Simulation summary

- ZnSiO3 (Imm2): HSE06 computed minimum direct band gap 4.519 eV
- trigonal NbAlN$_{2}$ (P$\bar{3}$m1), +1.2% biaxial strain in the (0001) plane: PBE DOS within ~0.2 eV of E$_{F}$ 0.279 states/eV per atom, ΔE vs. the undeformed cell 5.335 meV/atom, mean in-plane stress σ$_{∥}$ (positive = tensile) 7.018 GPa
- ordered HfS$_{0.5}$Se$_{1.5}$, nanosheet: r2SCAN conduction band minimum below the vacuum level 4.94 eV
- ordered HgSe0.25S0.25Te0.5 (P4/mmm, #123): PET-OMat-S (machine-learned potential) min. optical phonon freq. at Γ (imag. as negative) -45.39 cm^-1